{"compound": "Ta3Mo2Sb2", "space_group": "I4/mmm", "method": "DFT (r2SCAN)", "formation energy per atom [eV/atom]": -0.13}
{"compound": "Ti7MoN8", "space_group": "Amm2", "method": "DFT (r2SCAN)", "formation energy per atom [eV/atom]": -1.74}